compound & case & method & remark & energy change from the stoichiometric interface, relative to H₂ at 0 K, uncorrected [eV per H added] \\
\hline
a shorted capacitor of polar (Pca21) ZrO2 (111) between Ru(0001) electrodes & 6 cation planes thick, hcp Ru strained to fit the film, abrupt single-domain model, polarization counted from cubic fluorite, with 1/2 H added for each outermost cation at its top interface, polarized toward the top interface & LDA on r2SCAN+rVV10 geometries & not checked against measurements; includes any change in the interface's reconstruction & -0.72 \\
(001)-oriented polar orthorhombic ZrO₂ (space group Pca2_1) between short-circuited titanium-terminated TiN(111) electrodes & 8 cation planes thick, rock-salt TiN strained to fit the film, abrupt single-domain model, polarization counted from cubic fluorite, with 1/2 H added for each outermost cation at its top interface, polarized toward the top interface & spin-polarized r2SCAN+rVV10 on geometries relaxed without spin & not checked against measurements; includes any change in the interface's reconstruction & -0.94 \\
a shorted capacitor of polar (Pca21) Hf0.5Zr0.5O2 (001) between O-ended RuO2(100) electrodes & 8 cation planes thick, ordered alloy, rutile RuO2 strained to fit the film, abrupt single-domain model, polarization counted from cubic fluorite, with 1/2 H added for each outermost cation at its top interface, polarized away from the top interface & PBEsol on r2SCAN+rVV10 geometries & not checked against measurements; an energy is sensitive to spin; the reference film became distorted at an interface; includes any change in the interface's reconstruction & -1.31 \\